DFT results

Q: What does r²SCAN+rVV10 give for a rhombohedral MoB$_2$(10$\bar{1}$4)/rhombohedral KLaO$_2$(10$\bar{1}$4) junction (remark: this method failed a lab check: work of separation)?
A: The work of separation W$_{sep}$ is 1.20 J m-2.

Task: estimate the r²SCAN+rVV10 result for an α2-Ti$_3$Al(0001)/hexagonal WN(0001) junction.
Answer: work of separation W$_{sep}$ 6.26 J m-2, closest atomic contact across the interface 2.79 Å and interfacial contact potential -0.89 eV

Task: estimate the r²SCAN+rVV10 result for a rhombohedral Sr$_2$NI(10$\bar{1}$4)/hexagonal SrAs(10$\bar{1}$0) junction.
Answer: work of separation W$_{sep}$ 0.66 J m-2, closest atomic contact across the interface 2.80 Å and interface dipole potential step ΔV -0.25 eV

Q: What does r²SCAN+rVV10 with HSE06 band edges give for the KCl(110) (rock salt structure)–V(110) interface?
A: The Φ$_{Bn}$ is 1.36 eV.

Task: estimate the r²SCAN with HSE06 band edges result for the interface between Co$_3$Tc and ZrO$_2$ (remark: a learned potential made the glass; doubtful).
Answer: Φ$_{Bp}$ 3.503 eV

Task: estimate the r²SCAN+rVV10 with HSE06 band edges result for cubic PbTe(111) on trigonal PtS$_2$(0001).
Answer: valence band discontinuity ΔE$_v$ (positive if higher in PbTe) 0.93 eV

Q: What does r²SCAN+rVV10 with HSE06 band edges give for P4/mmm CoPt(100) on C2/m Y2Si2O7(110) (remark: this method failed a lab check: a barrier's change between two metals on one substrate)?
A: The Φ$_{Bn}$ is 2.17 eV and the Φ$_{Bp}$ is 4.44 eV.

Task: estimate the r²SCAN result for CrSi on Si(111), with segregated Mo.
Answer: interfacial energy per unit area (γ$_{int}$) 0.63 J m-2